DFT results

| Compound | Space group | Method | Remark | Phonon-limited resistivity at 300 K [μΩ cm] | experiment |
|---|---|---|---|---|---|
| TiSi | Fm-3m | r²SCAN | doubtful | 46.8 | TiSi (Pnma): resistivity = 63 μΩ cm (298 K) |
| rocksalt yttrium monoselenide | - | r²SCAN | - | 43.9 | - |
| RuPtAgGa | F-43m | GGA-PBEsol | - | 21.9 | - |
| TiTaMo2 | P4mm | GGA-PBEsol | - | 15.1 | - |